{"formula": "Ti6HgBi", "sg": "Pm-3", "case": "(201) surface", "xc": "r2SCAN", "specific surface energy [J m⁻²]": 1.65}
{"formula": "monoclinic AsS2Sb2 (20-1) surface", "sg": "C2/m", "xc": "the study of adsorption in HSE06 (starting from r2SCAN+rVV10's structures)", "CO adsorption energy (HSE06) [eV]": -0.08}
{"formula": "BaMg3O4", "sg": "Pm-3m", "xc": "r2SCAN", "formation energy per atom [eV atom⁻¹]": -2.21}
{"formula": "tetragonal Ag2GeRaS4", "sg": "I-42m", "xc": "r2SCAN", "D_calc [g/cm^3]": 5.45, "energy relative to competing phases [meV atom⁻¹]": -28, "cohesion energy [eV atom⁻¹]": 3.77}
{"formula": "tetragonal germanium diselenide", "sg": "P4_2/nmc", "case": "gap: HSE06, wavelength: 589, thickness: 500", "xc": "r2SCAN with independent particles and HSE06's gap, at long wavelengths", "n(0) (IPA)": 2.80, "independent-particle birefringence Δn in the long-wavelength limit": 0.093, "experiment": "GeSe2 (phase not stated): refractive index 3.32 (at 589 nm, greatest principal value)"}
{"formula": "orthorhombic Be3SiZr2", "sg": "Fmmm", "xc": "r2SCAN", "magnetic moment [μB/atom]": 0.00}
{"formula": "tetragonal Ta5W4 (110) surface", "sg": "I4/mmm", "case": "sites: 1", "xc": "RPA, on RPBE's structures", "E_ads(H) from the RPA [eV]": -1.02}
{"formula": "rhombohedral CuLuO2", "sg": "R-3m", "xc": "HSE06", "theoretical smallest direct gap [eV]": 4.09, "theoretical band gap with SOC [eV]": 3.84, "D_calc [g/cm^3]": 7.65, "energy relative to competing phases [meV atom⁻¹]": -6}
{"formula": "pyrite-type GeN2", "case": "point defect Ga_Ge", "xc": "derived from HSE06 and from a hydrogen-like model (on r2SCAN's band mass)", "depth of the dopant acceptor level from the nearest band edge [eV]": 0.05}
{"formula": "triclinic N40PtSi29", "sg": "P1", "xc": "r2SCAN0", "formation energy per atom [eV atom⁻¹]": -1.21}
{"formula": "orthorhombic O5Sc2Zr", "sg": "Pnma", "xc": "r2SCAN", "formation energy per atom [eV atom⁻¹]": -3.62}
{"formula": "monoclinic Cd2MgTe3", "sg": "Cc", "case": "point defect Vac_Te^0", "xc": "r2SCANh", "change in net spin moment caused by a single vacancy [μB]": 0.00}
{"formula": "monoclinic SbSe2", "sg": "C2/m", "xc": "HSE06", "theoretical band-gap energy [eV]": 1.19}
{"formula": "tetragonal InMg3O36V16", "sg": "I4", "xc": "r2SCAN+U", "remark": "the magnetic order is undecided", "maximum on-site magnetic moment [μB]": 0.86, "saturation magnetisation μ_0M_s [T]": 0.02, "energy change from FM to the most stable non-FM ordering [meV per magnetic atom]": -3}
{"formula": "monoclinic Ge4Nb2Ta3", "sg": "P2_1/c", "xc": "r2SCAN", "cell volume per atom [Å3/atom]": 16.9}
{"formula": "Ca2MgGe2O7", "sg": "P-421m", "xc": "r2SCAN", "magnetic moment [μB/atom]": 0.00}
{"formula": "Zr3ZnN", "sg": "Cmcm", "case": "species: O2", "xc": "r2SCAN", "exothermicity of the O2 uptake reaction [eV per molecule]": 10.91, "first-step O2 uptake by mass [%]": 6.0}
{"formula": "B2 CoAl", "sg": "Pm-3m", "case": "(110) surface", "xc": "r2SCAN", "E_vac − E_F [eV]": 4.99}
{"formula": "cubic CCo3Sc", "sg": "Pm-3m", "xc": "r2SCAN", "D_calc [g/cm^3]": 6.90, "energy relative to competing phases [meV atom⁻¹]": 85, "cohesion energy [eV atom⁻¹]": 5.32, "N(E_F) [per eV per atom]": 0.45}
{"formula": "trigonal CGaHfTa", "sg": "P-3m1", "xc": "r2SCAN", "elongation of the equilibrium crystal habit": 1.25, "flatness of the equilibrium crystal habit": 1, "area fraction of the dominant facet family in the Wulff shape [%]": 43, "mean specific surface energy of the Wulff polyhedron [J m⁻²]": 2.21, "formation energy of a 5-nanometer particle [eV atom⁻¹]": -0.436, "Wulff shape sphericity Ψ": 0.93}
{"formula": "TiSnO4", "sg": "P-421m", "case": "no spin", "xc": "HSE06", "formation energy per atom [eV atom⁻¹]": -2.41}
{"formula": "Y6Co2In", "sg": "Immm", "xc": "r2SCAN+rVV10", "magnetic moment [μB/atom]": 0.04}
{"formula": "PrInO3", "sg": "Pnma", "xc": "HSE06", "formation energy per atom [eV atom⁻¹]": -2.53}
{"formula": "rhombohedral Nb6Pd7 (10-14) surface", "sg": "R-3m", "xc": "r2SCAN", "specific surface energy [J m⁻²]": 1.85}
{"formula": "Pd7In5", "sg": "C2/m", "xc": "r2SCAN", "magnetic moment [μB/atom]": 0.00}
{"formula": "tetragonal ordered InAs0.5P0.5", "sg": "P-4m2", "xc": "r2SCAN", "formation energy per atom [eV atom⁻¹]": -0.38}
{"formula": "Ti4NiAg", "sg": "P4/mmm", "xc": "PBEsol", "shear modulus μ [GPa]": 57, "Young's modulus [GPa]": 151}
{"formula": "LaSb3O9", "sg": "Cmcm", "xc": "HSE06", "minimum direct CB1–CB2 splitting near the CBM (HSE06, up to 5 eV) [eV]": 1.14}
{"formula": "monoclinic Ag2MgSe4Si (101) surface", "sg": "Pc", "xc": "r2SCAN+rVV10", "specific surface energy [J m⁻²]": 0.48}
{"formula": "triclinic Ca12F12O11S", "sg": "P1", "xc": "an optimally tuned hybrid", "theoretical band-gap energy [eV]": 7.04}
{"formula": "monoclinic InNb16O80V15", "sg": "Cm", "xc": "r2SCAN", "remark": "the magnetic order is undecided", "maximum on-site magnetic moment [μB]": 0.23, "saturation magnetisation μ_0M_s [T]": 0.01, "absolute DOS spin polarization at E_F [%]": 75}
{"formula": "tetragonal Ba3In5Li2", "sg": "P4/mbm", "xc": "r2SCAN", "cell volume per atom [Å3/atom]": 31.4}